Simulation summary

With GAM, we obtain for tetragonal HfPt2Cu (space group P4/mmm) (remark: without LO-TO splitting) a top zone-centre optical mode of 190 cm-1.
With rVV10, we obtain for Sn2MoS2Se4 (space group P-3m1) (remark: without LO-TO splitting) a top zone-centre optical mode of 268 cm-1.
Calculations on hexagonal BaLaCu4 (space group P6/mmm) (in the BaLaZn4 lattice) with HSE06 hybrid DFT (remark: without LO-TO splitting) yield a top zone-centre optical mode of 113 cm-1.
With SevenNet-0 (machine-learned potential), we obtain for tetragonal TiNbO4 (space group I-4m2) (uniaxial strain ε = +2% along [001]) (remark: without LO-TO splitting) a top zone-centre optical mode of 474 cm-1.
Calculations on Cd2Hg2ZnS5 (space group Cm) with GGA-PBEsol (remark: without LO-TO splitting) yield a top zone-centre optical mode of 307 cm-1.
Calculations on Mg2Zn3SSe4 (space group R3m) (+1.6% biaxial strain in the (10-10) plane) with GGA-PBEsol (remark: without LO-TO splitting) yield a top zone-centre optical mode of 325 cm-1.
With WC, we obtain for rhombohedral LiK2BiBr6 (space group R-3) (in the LiK2BiCl6 lattice) (remark: without LO-TO splitting) a top zone-centre optical mode of 336 cm-1.
Calculations on rhombohedral Ga3AlBP5 (space group R3m) with HSE06 hybrid DFT (remark: without LO-TO splitting) yield a top zone-centre optical mode of 727 cm-1.
With PET-OMat-S (machine-learned potential), we obtain for tetragonal Zr4LiZn3 (space group P4/mmm) (remark: without LO-TO splitting) a top zone-centre optical mode of 397 cm-1.
Calculations on tetragonal SrCu2O2 (space group I4_1/amd) (biaxial ε∥ = +0.5%, (001) plane) with GGA-PBEsol (remark: without LO-TO splitting) yield a top zone-centre optical mode of 612 cm-1.
With SevenNet-0 (machine-learned potential), we obtain for tetragonal BaBe2PAs (space group I4mm) (remark: doubtful: it relaxed to a cell whose proportions differ from the given one's by over 8%; without LO-TO splitting) a top zone-centre optical mode of 515 cm-1.
With GGA-PBEsol, we obtain for tetragonal ZnGa2GeN4 (space group I-42m) (biaxial ε∥ = +1.5%, (001) plane) (remark: without LO-TO splitting) a top zone-centre optical mode of 699 cm-1.